Computed values

r²SCAN gives MnP-type MoAs (Pnma) a shear modulus μ of 87 GPa and a Young's modulus E of 224 GPa.
r²SCAN predicts that the (1 1 0) face of chalcopyrite-type zinc silicon diphosphide has a γ_surf of 0.97 J/m2.
learned potential, on a structure that it relaxed and DFT didn't predicts that the (01-12) face of N8 Sc5 Ti3 (R-3m) has an E_ads of CO (MLIP energy and geometry, no DFT relaxation) of -0.45 eV.
r²SCAN gives LiBC4N4 (LiTCB) (P-43m) an elongation of the equilibrium crystal shape of 1, an equilibrium morphology flatness of 1, an area fraction of the dominant facet family in the Wulff shape of 94 %, a ⟨γ⟩_Wulff of 0.25 J/m2, a ΔEf (5 nm particle) of 0.008 eV/atom and a sphericity of the Wulff shape of 0.92.
r²SCAN gives Mn2CoGe3 (Cmmm) a mass density of 7.24 g/cm3, a decomposition energy (negative if stable) of 88 meV per atom, an atomisation energy per atom of 3.88 eV/atom and a density of states at the Fermi level of 0.37 per eV per atom.
HSE gives N3 Ta1 Zr1 (Pnma) a calculated minimum direct energy gap of 0.47 eV and a bandgap calculated with spin–orbit coupling (SOC) of 0.48 eV.
r²SCAN gives V2SiO5 (P-1) a calculated band-gap energy of 0.72 eV.
r²SCAN gives Er3 P4 Rh7 (C2/m) a bulk modulus of 182 GPa.
r2SCAN+rVV10 predicts that the (1 1 0) face of F56 I7 Sb1 Xe8 (I4) has a γ_surf of 0.16 J/m2.
LDA gives Ni3CdN (Pm-3m) a mass density of 9.48 g/cm3, a decomposition energy (negative if stable) of -120 meV per atom and a density of states at the Fermi level of 0.52 per eV per atom.
r²SCAN gives CaIrO3 (Cmcm) a formation energy per atom of -1.90 eV/atom.
r²SCAN gives Mg3 Ni1 O4 (Pm-3m) a ΔE_rxn for sulfiding with H2S of -0.72 eV per H₂S.
r2SCAN+rVV10 gives the (1 1 1) face of Cu1 Hg1 In1 Te3 (Cm) a γ_surf of 0.45 J/m2.
r2SCANh predicts that Ge7 O40 Sn24 Zr1 (P1) has a bandgap calculated with spin–orbit coupling (SOC) of 2.33 eV, a mass density of 5.66 g/cm3 and a decomposition energy (negative if stable) of 120 meV per atom.
RPBE predicts that the (1 0 3) face of Co3 Pd5 (P4/mmm) has a γ_surf of 1.34 J/m2.
derived from HSE06, and from the study of a defect (r2SCAN, against HSE06's band edges, with one trapped carrier's self-interaction removed) gives a Ca-for-La substitution (Ca_La) in La3 O6 Y1 (R-3) an energy distance of the dopant acceptor level from the valence or conduction band edge, whichever is closer of 0.88 eV.
r²SCAN predicts that the (10-12) surface of Sr10O(PO4)6 (P3) (remark: perhaps lowered by a distortion) has a γ_surf of 0.81 J/m2.
r²SCAN gives Ca2 Cu1 Si3 (Fmmm) a net spin moment of 0.00 μB per atom.
r2SCAN+rVV10 gives Ag2 Be1 S4 Sn1 (I-42m) a net spin moment of 0.00 μB per atom.
r²SCAN predicts that the (0 0 1) face of Ca1 O6 Pt3 (Cmmm) (remark: may be polar) has a γ_surf of 1.55 J/m2.
r²SCAN predicts that Ca2 Si3 Zn1 (Fmmm) has a shear modulus μ of 49 GPa and a Young's modulus E of 119 GPa.
r²SCAN gives Bi2MoO6 (Pca21) a net spin moment of 0.00 μB per atom.
r²SCAN predicts that Al8 In1 (I4/mmm) has a net spin moment of 0.00 μB per atom.
HSE predicts that Ca27 O53 Se1 (I4mm) has a calculated band-gap energy of 3.65 eV.
r2SCAN, against HSE06's band edges gives Si at an interstitial site (Si_i) in Cd1 Cu2 S2 Se2 Sn1 (C2) a position of the defect's donor level below E_CBM of 0.56 eV and an energy separation between the deepest defect level and the nearest band edge of 0.30 eV.
r²SCAN gives the (1 1 1) face of anti-bixbyite tricalcium dinitride a γ_surf of 0.78 J/m2.
r²SCAN predicts that the (121) surface of orthorhombic-I HfO2 (Pbca) has a γ_surf of 1.37 J/m2.
r²SCAN predicts that Fe12 Rh1 (R-3) has a bulk modulus of 180 GPa.
BEEF-vdW, on RPBE's structures predicts that the (1 0 0) face of B1 N3 Zr4 (Pm-3m) has an energy of adsorption Ead of oxygen at the BEEF-vdW level of -1.56 eV.
PBEsol+U+V (U and V by linear response) gives Fe1 O6 Sr2 Ta1 (P21/c) (element: Fe) a PBEsol+U+V max. site moment of 3.95 μ_B.
r²SCAN gives Cu1 Pd2 Pt1 (Cmmm) a net spin moment of 0.00 μB per atom.
r²SCAN predicts that BaRh6Si4 (P-6m2) has a mass density of 8.67 g/cm3, a decomposition energy (negative if stable) of 35 meV per atom, an atomisation energy per atom of 5.68 eV/atom and a density of states at the Fermi level of 0.32 per eV per atom.